First-principles data

We ran r²SCAN on HSE06 geometries on a Mn$_\text{Si}$ center in beta-Si$_{3}$N$_{4}$ (charge 0, spin 3/2, about Cs symmetry, nucleus: N with 2 Si at 1.75 Å and 1 Mn at 1.80 Å, 1.8 Å from the atom with the most spin) (remark: in a test radical the isotropic part was over 25% off the all-electron value) and found that its ¹⁴N isotropic hyperfine coupling constant is -3.66 MHz and its ¹⁴N dipolar HFCC A$_{dip}$ (A∥ = A$_{iso}$ + 2A_dip) is -0.90 MHz.

When a Mg$_\text{Al}$ center in w-AlN (charge 0, spin 1/2, about C3v symmetry, nucleus: N with 4 Al at 1.89 to 1.90 Å, 2.9 Å from the atom with the most spin, mean of 3 alike) is calculated with PBEsol on HSE06 geometries, the ¹⁴N isotropic hyperfine coupling constant is 1.58 MHz, the ¹⁴N dipolar HFCC A$_{dip}$ (A∥ = A$_{iso}$ + 2A_dip) is 2.90 MHz, the e²Qq/h (¹⁴N) is 0.33 MHz and the atomic spin population (Voronoi partitioning) is 0.055 electrons.

When a Co$_\text{i}$ center in wurtzite GaN in P6$_{3}$mc (charge +2, spin 3/2, about C3v symmetry, nucleus: N with 4 Ga at 1.98 to 2.00 Å, 2.41 Å from the atom with the most spin, mean of 3 alike) is calculated with PBEsol on HSE06 geometries, the ¹⁴N isotropic hyperfine coupling constant is 5.37 MHz, the ¹⁴N dipolar HFCC A$_{dip}$ (A∥ = A$_{iso}$ + 2A_dip) is 1.36 MHz, the e²Qq/h (¹⁴N) is -0.65 MHz and the atomic spin population (Voronoi partitioning) is 0.065 electrons.